Computed values

HSE gives famatinite Cu3SbS4 in I-42m a computed minimum direct band gap of 0.42 eV. Experimentally, it has a band gap of 0.74 eV (famatinite, 298 K).

r2SCAN+rVV10 predicts that Na2Sc4Pd5 (001) in I4/mmm has a WF of 2.6 eV.

evGW0 from r2SCAN gives titanite-type CaSi2O5 in C2/c a lowest direct quasiparticle bandgap at the evGW₀ level of 8.96 eV.

r2SCAN+rVV10 gives ThRu2P2 in I4/mmm a formation enthalpy of -1.1 eV/atom.

GGA-PBE predicts that CaRuSi in P4/nmm has a formation enthalpy of -0.7 eV/atom.

r2SCAN+rVV10 predicts that the (001) surface of TaS2Br2 in P-1 has an ionization potential (semilocal DFT) of 5.48 eV and an electron affinity (semilocal DFT) of 3.80 eV.

r²SCAN gives LiSn2N3 in Cmc21 a magnetization M of 0.0 μB/atom.

PBEsol predicts that Si: silicon with 2 O added, structure da7212 has a total energy change from the initial state of -0.11 eV.

r²SCAN predicts that SiO2: α-quartz with 1 C and 2 H added, in charge state +2, structure ae474f has a total energy change from the initial state of -0.41 eV.

r²SCAN gives Zr3AuO in P4/mmm a magnetization M of 0.0 μB/atom.

r²SCAN predicts that NaErCl4 in P2/c (remark: 4f moments left out) has a magnetization M of 0.0 μB/atom.

r²SCAN predicts that Mg5Ni2Si4 in C2/m has a formation enthalpy of -0.2 eV/atom.